First-principles data

[BEEF-vdW] 1T-palladium diselenide (space group P-3m1, #164), ultrathin sheet, 1 layer thick: electron affinity = 5.1 eV; vs measured: PdSe2 (Pbca): electron affinity 4.35 eV (nanostructure, 10.5 nm thick nanosheet)
[HISS] K2PbSSe (space group P2_1/m, #11), (010) facet, film thickness 6.5 Å: electron affinity = 1.4 eV
[HSE12] Eu2CN2Cl2 (space group C2/m, #12), (100) facet, film thickness 14.2 Å: electron affinity = 0.9 eV
[HSE06+D3(BJ)] Mo5S7SeTe2 (space group Cm), sheet, 1 layer (remark: doubtful): electron affinity = 4.0 eV
[hybrid DFT (HSE06)] In5NAs3Sb (space group R3m, #160), (11-20) facet, film thickness 6.3 Å: electron affinity = 4.2 eV
[DFT (r2SCAN)] NaAgC2 (space group P4/mmm, #123), (110) facet, film thickness 7.9 Å: electron affinity = 3.6 eV
[DFT (r2SCAN)] Ga5AlP4As2 (space group Cm, #8), (010) facet, film thickness 17.5 Å: electron affinity = 4.2 eV
[mTASK] Mo3S2SeTe3 (space group Cm, #8), ultrathin sheet, 1 layer thick (remark: doubtful): electron affinity = 3.9 eV
[hybrid DFT (HSE06)] ordered NiSe0.5S1.5, Te on the Se site (Te_{Se}) in a sheet, substituted fraction x = 1/6 (remark: doubtful): electron affinity = 4.9 eV
[DFT (r2SCAN)] BaNiO2 (space group Cmcm, #63), (100) facet, film thickness 11.3 Å: electron affinity = 2.5 eV
[HISS] Ag2TlAsS4 (space group I222, #23), (010) facet, film thickness 6.8 Å: electron affinity = 3.4 eV
[HSE06@PBE] cadmium dichloride (CdCl2) (space group R-3m, #166), ultrathin sheet, 5-layer: electron affinity = 4.0 eV
[DFT (r2SCAN)] fluorite ceric oxide, (111) facet, film thickness 12.5 Å: electron affinity = 4.4 eV; vs measured: CeO2 (Fm-3m): electron affinity 4 eV (from conduction band minimum versus vacuum)
[DFT (r2SCAN)] Zr2TiS6 (space group C2/m, #12), ultrathin sheet, 2-layer: electron affinity = 5.6 eV
[DFT-PBEsol] Na2LiPSe4 (space group I-4, #82), (100) facet, film thickness 7.1 Å: electron affinity = 3.9 eV
[hybrid DFT (HSE06)] SrScCuSSe2 (space group Cmcm, #63), (110) facet, film thickness 3.7 Å: electron affinity = 3.3 eV
[rMS-RPBEl] Sn2HfSiO6 (space group R3, #146), ultrathin sheet, 3-layer (remark: doubtful): electron affinity = 2.1 eV
[DFT-PBEsol] MgGeSb2 (space group P3m1, #156), (11-20) facet, film thickness 4.4 Å: electron affinity = 4.3 eV
[DFT (LDA)] ordered Cd0.6Zn0.4S0.6Se0.4 (space group Imm2, #44), (100) facet, film thickness 6.0 Å: electron affinity = 4.3 eV
[DFT (LDA)] ordered Ga0.4Al0.6As0.8Sb0.2 (space group Imm2, #44), (010) facet, film thickness 8.2 Å: electron affinity = 4.2 eV
[DFT-PBEsol] K4ThO4 (space group C2/m), (010) surface, 3.7 Å film: electron affinity = 1.3 eV
[DFT (LDA)] elemental silicon (Si) (space group C2/m, #12), (100) facet, H-passivated thin film, t = 12.0 Å: electron affinity = 3.8 eV
[DFT (LDA)] ordered PbSe0.5Te0.5 (space group C2/m, #12), (010) facet, film thickness 4.4 Å: electron affinity = 3.8 eV
[PBEsol+D3(BJ)] K2NiF4-type calcium orthosilicate, (100) facet, film thickness 8.9 Å: electron affinity = 1.6 eV
[DFT (r2SCAN)] Fr2Na3Br5 (space group C2/m), (010) surface, 9.3 Å film: electron affinity = 1.7 eV
[r2SCAN+SOC] CaBi2F8 (space group I4/mmm, #139), (101) facet, film thickness 10.0 Å: electron affinity = 3.7 eV
[DFT-PBEsol] K2NaGaAs2, slab model of the (010) surface, thickness of about 7 Å, with substitution of the outermost K by Rb: electron affinity = 1.3 eV
[rVV10] Li2ThBr6 (space group P-31m, #162), ultrathin sheet, 1 layer thick: electron affinity = 3.6 eV
[WC] rubidium aluminate (RbAlO2) (space group I-42d, #122), (110) facet, film thickness 4.0 Å: electron affinity = 1.7 eV
[HISS] cesium tetrahydridoborate (CsBH4) (space group F-43m, #216), (001) facet, film thickness 7.2 Å: electron affinity = 0.6 eV
[DFT (r2SCAN)] Pb2HgS2I2 (space group C2/m), (010) surface, 11.1 Å film: electron affinity = 3.5 eV
[DFT-PBEsol] ScBi3Se6 (space group P2_1/m, #11), (010) facet, film thickness 6.0 Å: electron affinity = 4.3 eV